Calculated properties

* monoclinic Na$_6$VO$_4$(O$_2$)$_2$ in P2$_1$/m: r2SCAN meta-GGA modulus of elasticity in shear 18 GPa, Young's modulus 47 GPa